r²SCAN gives the intermetallic NbTcOsAl (100) surface (F-43m) a surface energy σ of 3.0 J m-2.

r2SCAN+U predicts that chromium iridium tungsten oxide (CrIrWO6) (P42nm) has a V/N of 11 A^3/atom.

r²SCAN gives the (103) surface of strontium calcium chromium oxide (Sr2Ca3Cr2O7) (Immm) a surface energy σ of 1.2 J m-2.

r2SCAN+rVV10 gives ordered Sn0.25Ge0.75Te (R-3m) a net magnetization of 0.0 μB/atom.

r²SCAN gives NaYSiO4 (Pnma) a K0 of 104 GPa.

r2SCAN+rVV10 predicts that Li9B6As (P63/mcm) has a net magnetization of 0.0 μB/atom.

r2SCAN+rVV10 predicts that the Vac_Bi^{×} defect in lithium bismuth oxide (LiBi3O8) (Cmmm) (μ_Bi at the Bi-rich limit) has an E_f of 7.4 eV.

r²SCAN gives ScMgHfGaB5 (P-3m1) a K0 of 156 GPa.